First-principles data

r2SCAN+rVV10 predicts that lanthanum-doped ZrO2 in the polar Pca2_1 phase, La on 6.25% of cation sites with compensating V_O on 1.56% of O sites ((001) film at -3% biaxial strain, one quasi-random Zr30La2O63 cell) has a mean polar displacement of the anions from their fluorite sites of 0.312 Å and an in-plane film stress, averaged over the two in-plane directions (tensile > 0) of -12.9 GPa.